Simulation summary

bare rutile TiO2(110), C atom (in C6H14N; bonded to H, N and 2 C; one of 2 alike) of the adsorbed product of the step SiH3(NiPr2) → SiH3* + NiPr2*, coverage 0.87 per nm² / PBEsol ΔSCF on r2SCAN+rVV10 geometries (remark: its lab check passed, but had no case like this; the product may have lower forms) / core-level C 1s binding energy (from the vacuum level of the adsorbate-free surface, calibrated to one measured line): 291.22 eV
clean Ge(100)-p(2×2) surface with asymmetric dimers, C atom (bonded to 3 H and Si; one of 6 alike) of intact adsorbed SiMe3(NHSiMe3), coverage 0.78 per nm² / PBEsol ΔSCF on r2SCAN+rVV10 geometries (remark: its lab check passed, but had no case like this) / core-level C 1s binding energy (from the vacuum level of the adsorbate-free surface, calibrated to one measured line): 289.43 eV
hydroxylated m-HfO2(-111) with terminal and bridging OH coverages of 2.3 and 2.3 nm⁻², C atom (in C6H14O3V; bonded to 3 H and C; one of 4 alike) of the adsorbed product of the step O-H* + VO(OiPr)3 → O-VO(OiPr)2* + iPrOH, coverage 0.76 per nm² / PBEsol ΔSCF on r2SCAN+rVV10 geometries (remark: its lab check passed, but had no case like this; the product may have lower forms) / core-level C 1s binding energy (from the vacuum level of the adsorbate-free surface, calibrated to one measured line): 289.61 eV
α-cristobalite SiO2(101) with 4.9 single silanols per nm², C atom (in C13H17O4Zr; bonded to H, O and 2 C; one of 2 alike) of the adsorbed product of the step O-Zr(MeCp)2(OMe)* + O3 → O-Zr(MeCp)(OMe)(MeCpO3)* (earlier: Zr(MeCp)2Me(OMe) binds at O-H and loses Me as CH4), coverage 0.61 per nm² / HSE06 ΔSCF on r2SCAN+rVV10 geometries (remark: its lab check passed, but had no case like this; the product may have lower forms) / core-level C 1s binding energy (from the vacuum level of the adsorbate-free surface, calibrated to one measured line): 292.31 eV
Si(100)-(2×1), with one NH2 and one H on each dimer, and every NH2 on the same side of the row, C atom (bonded to 3 H and C; one of 3 alike) of intact adsorbed GaEt3, coverage 0.85 per nm² / r2SCAN ΔSCF on r2SCAN+rVV10 geometries (remark: its lab check passed, but had no case like this) / core-level C 1s binding energy (from the vacuum level of the adsorbate-free surface, calibrated to one measured line): 288.48 eV
pristine W(110), C atom (bonded to H and 2 C, and to W of the surface) of intact adsorbed ZrCp(NMe2)3, coverage 0.88 per nm² / r2SCAN ΔSCF on r2SCAN+rVV10 geometries (remark: its lab check passed, but had no case like this; partly dissociated, with a bond stretched by over 18%) / core-level C 1s binding energy (from the Fermi level, calibrated to one measured line): 283.92 eV
fluorinated w-ZnO(10-10), 11.9 F nm⁻², C atom (in CH3; bonded to 3 H, and to Zn of the surface) of reacted GaMe3 (split into C2H6Ga (on F and O) and CH3 (on Zn)), coverage 0.75 per nm² / PBEsol ΔSCF on r2SCAN+rVV10 geometries (remark: its lab check passed, but had no case like this; the surface is metastable, as it has a lower form; other products may be lower) / core-level C 1s binding energy (from the vacuum level of the adsorbate-free surface, calibrated to one measured line): 289.93 eV
hydroxylated m-ZrO2(-111) slab with 4.5 bridge-bonded OH per nm² of surface, C atom (bonded to 3 H and N; one of 8 alike) of intact adsorbed Sn(NMe2)4, coverage 0.75 per nm² / PBEsol ΔSCF on r2SCAN+rVV10 geometries (remark: its lab check passed, but had no case like this; a bond of the surface opens) / core-level C 1s binding energy (from the vacuum level of the adsorbate-free surface, calibrated to one measured line): 289.73 eV